Simulation summary

In2P2O7 [P21/c], holes by r²SCAN + spin-orbit coupling (remark: The holes are so heavy that they may hop rather than move in bands, which the calculation assumes) → Seebeck coefficient at 900 K and a carrier concentration of 1e+18 cm⁻³ 804 uV/K, Seebeck coefficient at 900 K and a carrier concentration of 1e+19 cm⁻³ 606 uV/K, Seebeck coefficient at 900 K and a carrier concentration of 1e+20 cm⁻³ 407 uV/K, Seebeck coefficient at 900 K and a carrier concentration of 1e+21 cm⁻³ 210 uV/K
triclinic Ag$_2$CuAsO$_4$ [P1], hole-type charge carriers by r²SCAN + spin-orbit coupling (remark: The undoped crystal's own electrons and holes change the coefficient by 10 μV/K or more up to 10¹⁸ per cm³ at 300 K, up to 10²⁰ at 600 K and up to 10²¹ at 900 K, and the second set's often at heavier doping and lower temperature too. Those values, of which some even have their sign reversed, hang on the gap, and on giving electrons and holes the same relaxation time. r2SCAN usually makes a gap too narrow. HSE06 gives these bands a gap of 1.07 eV) → Seebeck coefficient at 900 K and a carrier concentration of 1e+18 cm⁻³ -182 uV/K, Seebeck coefficient at 900 K and a carrier concentration of 1e+19 cm⁻³ -174 uV/K, Seebeck coefficient at 900 K and a carrier concentration of 1e+20 cm⁻³ -54 uV/K, Seebeck coefficient at 900 K and a carrier concentration of 1e+21 cm⁻³ 195 uV/K
orthorhombic InAlN$_2$ [Pna2$_1$], conduction electrons by HSE06 + spin-orbit coupling → Seebeck coefficient at 900 K and a carrier concentration of 1e+18 cm⁻³ -453 uV/K, Seebeck coefficient at 900 K and a carrier concentration of 1e+19 cm⁻³ -260 uV/K, Seebeck coefficient at 900 K and a carrier concentration of 1e+20 cm⁻³ -100 uV/K
monoclinic Hg$_2$Ge$_2$As$_3$P [C2], conduction electrons by HSE06 + spin-orbit coupling → Seebeck coefficient at 900 K and a carrier concentration of 1e+18 cm⁻³ -47 uV/K, Seebeck coefficient at 900 K and a carrier concentration of 1e+19 cm⁻³ -82 uV/K
monoclinic CuCd$_2$GaS$_4$ [Cm], hole-type charge carriers by HSE06 + spin-orbit coupling → Seebeck coefficient at 900 K and a carrier concentration of 1e+18 cm⁻³ 694 uV/K, Seebeck coefficient at 900 K and a carrier concentration of 1e+19 cm⁻³ 517 uV/K, Seebeck coefficient at 900 K and a carrier concentration of 1e+20 cm⁻³ 321 uV/K, Seebeck coefficient at 900 K and a carrier concentration of 1e+21 cm⁻³ 142 uV/K
rhombohedral NaLi$_5$Sn$_4$ [R3m], conduction electrons by HSE06 + spin-orbit coupling → Seebeck coefficient at 900 K and a carrier concentration of 1e+18 cm⁻³ -21 uV/K, Seebeck coefficient at 900 K and a carrier concentration of 1e+19 cm⁻³ -21 uV/K, Seebeck coefficient at 900 K and a carrier concentration of 1e+20 cm⁻³ -21 uV/K, Seebeck coefficient at 900 K and a carrier concentration of 1e+21 cm⁻³ -20 uV/K
tetragonal BaLa$_2$PtO$_5$ [P4/mbm], conduction electrons by HSE06 + spin-orbit coupling → Seebeck coefficient at 900 K and a carrier concentration of 1e+18 cm⁻³ -650 uV/K, Seebeck coefficient at 900 K and a carrier concentration of 1e+19 cm⁻³ -453 uV/K, Seebeck coefficient at 900 K and a carrier concentration of 1e+20 cm⁻³ -260 uV/K, Seebeck coefficient at 900 K and a carrier concentration of 1e+21 cm⁻³ -101 uV/K
hexagonal BaNb$_4$O$_{11}$ [P6$_3$22], conduction electrons by HSE06 + spin-orbit coupling → Seebeck coefficient at 900 K and a carrier concentration of 1e+18 cm⁻³ -794 uV/K, Seebeck coefficient at 900 K and a carrier concentration of 1e+19 cm⁻³ -595 uV/K, Seebeck coefficient at 900 K and a carrier concentration of 1e+20 cm⁻³ -397 uV/K, Seebeck coefficient at 900 K and a carrier concentration of 1e+21 cm⁻³ -203 uV/K
monoclinic Na$_3$AlH$_6$ [P2$_1$/c], hole-type charge carriers by HSE06 + spin-orbit coupling → Seebeck coefficient at 900 K and a carrier concentration of 1e+18 cm⁻³ 733 uV/K, Seebeck coefficient at 900 K and a carrier concentration of 1e+19 cm⁻³ 535 uV/K, Seebeck coefficient at 900 K and a carrier concentration of 1e+20 cm⁻³ 338 uV/K, Seebeck coefficient at 900 K and a carrier concentration of 1e+21 cm⁻³ 154 uV/K
tetragonal Dy$_2$O$_2$Te [I4/mmm], hole-type charge carriers by HSE06 hybrid DFT → Seebeck coefficient at 900 K and a carrier concentration of 1e+18 cm⁻³ 720 uV/K, Seebeck coefficient at 900 K and a carrier concentration of 1e+19 cm⁻³ 522 uV/K, Seebeck coefficient at 900 K and a carrier concentration of 1e+20 cm⁻³ 324 uV/K, Seebeck coefficient at 900 K and a carrier concentration of 1e+21 cm⁻³ 135 uV/K
rhombohedral KLaO$_2$ [R$\bar{3}$m], hole-type charge carriers by HSE06 + spin-orbit coupling → Seebeck coefficient at 900 K and a carrier concentration of 1e+18 cm⁻³ 874 uV/K, Seebeck coefficient at 900 K and a carrier concentration of 1e+19 cm⁻³ 676 uV/K, Seebeck coefficient at 900 K and a carrier concentration of 1e+20 cm⁻³ 477 uV/K, Seebeck coefficient at 900 K and a carrier concentration of 1e+21 cm⁻³ 282 uV/K
tetragonal Zr$_2$FePdSb$_2$ [I$\bar{4}$2d], conduction electrons by r²SCAN + spin-orbit coupling (remark: The undoped crystal's own electrons and holes change the coefficient by 10 μV/K or more up to 10¹⁸ per cm³ at 600 K and up to 10¹⁹ at 900 K, and the second set's often at heavier doping and lower temperature too. Those values hang on the gap, and on giving electrons and holes the same relaxation time. HSE06 gives these bands a gap of 1.12 eV) → Seebeck coefficient at 900 K and a carrier concentration of 1e+18 cm⁻³ -189 uV/K, Seebeck coefficient at 900 K and a carrier concentration of 1e+19 cm⁻³ -456 uV/K, Seebeck coefficient at 900 K and a carrier concentration of 1e+20 cm⁻³ -328 uV/K, Seebeck coefficient at 900 K and a carrier concentration of 1e+21 cm⁻³ -159 uV/K
hexagonal NdPdAs [P6$_3$/mmc], conduction electrons by HSE06 hybrid DFT → Seebeck coefficient at 900 K and a carrier concentration of 1e+18 cm⁻³ -12 uV/K, Seebeck coefficient at 900 K and a carrier concentration of 1e+19 cm⁻³ -13 uV/K, Seebeck coefficient at 900 K and a carrier concentration of 1e+20 cm⁻³ -17 uV/K, Seebeck coefficient at 900 K and a carrier concentration of 1e+21 cm⁻³ -47 uV/K
trigonal P$_2$TeO$_6$F$_2$ [P$\bar{3}$], conduction electrons by r²SCAN + spin-orbit coupling (remark: The electrons are so heavy that they may hop rather than move in bands, which the calculation assumes) → Seebeck coefficient at 900 K and a carrier concentration of 1e+18 cm⁻³ -796 uV/K, Seebeck coefficient at 900 K and a carrier concentration of 1e+19 cm⁻³ -598 uV/K, Seebeck coefficient at 900 K and a carrier concentration of 1e+20 cm⁻³ -399 uV/K, Seebeck coefficient at 900 K and a carrier concentration of 1e+21 cm⁻³ -196 uV/K
orthorhombic CaAl$_2$Se$_4$ [Cccm], conduction electrons by r²SCAN + spin-orbit coupling → Seebeck coefficient at 900 K and a carrier concentration of 1e+18 cm⁻³ -722 uV/K, Seebeck coefficient at 900 K and a carrier concentration of 1e+19 cm⁻³ -524 uV/K, Seebeck coefficient at 900 K and a carrier concentration of 1e+20 cm⁻³ -329 uV/K, Seebeck coefficient at 900 K and a carrier concentration of 1e+21 cm⁻³ -149 uV/K
half-Heusler ThRhSb, conduction electrons by r²SCAN + spin-orbit coupling (remark: The undoped crystal's own electrons and holes change the coefficient by 10 μV/K or more up to 10¹⁹ per cm³ at 900 K, and the second set's often at heavier doping and lower temperature too. Those values hang on the gap, and on giving electrons and holes the same relaxation time. HSE06 gives these bands a gap of 1.15 eV) → Seebeck coefficient at 900 K and a carrier concentration of 1e+18 cm⁻³ -290 uV/K, Seebeck coefficient at 900 K and a carrier concentration of 1e+19 cm⁻³ -495 uV/K, Seebeck coefficient at 900 K and a carrier concentration of 1e+20 cm⁻³ -317 uV/K, Seebeck coefficient at 900 K and a carrier concentration of 1e+21 cm⁻³ -146 uV/K